Calculated properties

With r²SCAN, we obtain for Lu2RuCF2 in Immm a formation energy from the elements of -2.19 eV atom⁻¹.
With r²SCAN, we obtain for Sr4NiAu in Pmc21 a formation energy from the elements of -0.19 eV atom⁻¹.
Calculations on CaInSbTe3 in C2/m with rev-vdW-DF2 yield a formation energy from the elements of -0.67 eV atom⁻¹.
Calculations on ordered Sr0.5Ca0.5S in R-3m with r²SCAN yield a formation energy from the elements of -2.46 eV atom⁻¹.
With r²SCAN, we obtain for beta-cristobalite silicon dioxide in Fd-3m a formation energy from the elements of -3.00 eV atom⁻¹. Measurements on it find a formation enthalpy of -906 kJ/mol (β cristobalite, 298 K).
With GGA-PBEsol, we obtain for Cs3Zr4Se8 in R3m a formation energy from the elements of -1.40 eV atom⁻¹.
With r²SCAN, we obtain for Lu2ZrF10 in P21 a formation energy from the elements of -4.21 eV atom⁻¹.
Calculations on K2MgTiO4 in P2/m with HSE yield a formation energy from the elements of -2.42 eV atom⁻¹.
Calculations on SrZrV2O8 in I-4 with r²SCAN yield a formation energy from the elements of -3.01 eV atom⁻¹.
Calculations on Sr3AsN in Cmcm with r2SCAN+rVV10 yield a formation energy from the elements of -1.02 eV atom⁻¹.
Calculations on Ba3PbS4 in Pm-3m with HSE yield a formation energy from the elements of -1.86 eV atom⁻¹.
Calculations on antiperovskite Fe3SnN in Pm-3m with GGA-PBE yield a formation energy from the elements of 0.00 eV atom⁻¹.